First-principles data

crystal	case	functional	remark	ε(+2/+1) − E_VBM, 4H-SiC [eV]	(+2/+1) level below E_C of 4H-SiC [eV]	defect level (+2/+1) above E_V of a-SiO2 [eV]	CTL (+2/+1) depth below the a-SiO2 CBM [eV]	ε(+1/0) − E_VBM, 4H-SiC [eV]	(+1/0) level below E_C of 4H-SiC [eV]
an O vacancy near the interface of SiO2 on the polar faces of 4H-SiC	1.7 Å into the amorphous SiO2 from interface 2, the C face, (000-1), of 4H-SiC against SiO2, at a site bonded to 2 Si	HSE06	one site in one model; a metastable level; this method missed its lab check	0.82	2.31	3.10	4.37	0.80	2.34